DFT results

At the r²SCAN level, amorphous indium gallium zinc oxide (In:Ga:Zn = 2:1:3 in atomic ratio) with interstitial hydrogen (162-atom sample no. 6, Fermi level at the conduction band minimum, against ½H2) (remark: a learned potential made the glass; the activation energy is too high, to judge by measurements) shows a formation plus migration energy for long-range diffusion, from the lowest-energy site, charge state +1 of -0.09 eV.
According to DD-PBE0, an O vacancy in amorphous In-Ga oxide (In:Ga = 1:5) (180-atom sample no. 5, Fermi level at the conduction band minimum, against ½O2) (remark: a learned potential made the glass; not checked against measurements) has a formation plus migration energy for long-range diffusion, from the lowest-energy site, charge state +2 of 5.57 eV.
At the r²SCAN level, an O vacancy in amorphous In-Zn oxide (In:Zn = 2:1) (168-atom sample no. 5, Fermi level at the conduction band minimum, against ½O2) (remark: a learned potential made the glass; not checked against measurements; corrected for the glass's own relaxation) shows a formation plus migration energy for long-range diffusion, from the lowest-energy site, charge state +2 of 2.16 eV.
At the HISS level, H_i in low-density a-InGaZnO<sub>4</sub> (ρ = 4.75 g/cm³) (168-atom sample no. 4, Fermi level at the conduction band minimum, against ½H2) (remark: a learned potential made the glass; the activation energy is too high, to judge by measurements) shows a formation plus migration energy for long-range diffusion, from the lowest-energy site, charge state +1 of 0.94 eV.